Simulation summary

Mg2ThS4 (space group Pnma) / DFT-HSE06 / theoretical band-gap energy 1.84 eV